Computed values

Au3In2Sn [Immm] was studied in DFT (r2SCAN), where its colour CIELAB (L*) equals 94, its colour CIELAB (a*) equals -1, its colour CIELAB (b*) equals -1 and its colour CIELAB (C*) equals 1.
Ag7Zn [Fm-3m] was studied in DFT (r2SCAN), where its colour CIELAB (L*) equals 96, its colour CIELAB (a*) equals -5, its colour CIELAB (b*) equals 14 and its colour CIELAB (C*) equals 15.
URu6P4 [P-6m2] was studied in DFT (r2SCAN), where its colour CIELAB (L*) equals 77, its colour CIELAB (a*) equals 1, its colour CIELAB (b*) equals -1 and its colour CIELAB (C*) equals 1.
Within DFT (r2SCAN), Ag6Au5Ga [C2/m] is found to have a colour CIELAB (L*) of 92, a colour CIELAB (a*) of -4, a colour CIELAB (b*) of 25 and a colour CIELAB (C*) of 25.
Within DFT (r2SCAN), Ca3Mg7Zn4 [C2/m] is found to have a colour CIELAB (L*) of 90, a colour CIELAB (a*) of 2, a colour CIELAB (b*) of 5 and a colour CIELAB (C*) of 5.
SrScSb [P4/nmm] was studied in r2SCAN+rVV10, where its colour CIELAB (L*) equals 60, its colour CIELAB (a*) equals 0.00, its colour CIELAB (b*) equals -4 and its colour CIELAB (C*) equals 4.
Ce2Ir5B2 [R-3m] was studied in DFT (r2SCAN), where its colour CIELAB (L*) equals 81, its colour CIELAB (a*) equals 0.00, its colour CIELAB (b*) equals 2 and its colour CIELAB (C*) equals 2.
Within DFT (r2SCAN), NbPt12Sn3 [P4/mmm] is found to have a colour CIELAB (L*) of 82, a colour CIELAB (a*) of -1, a colour CIELAB (b*) of 1 and a colour CIELAB (C*) of 2.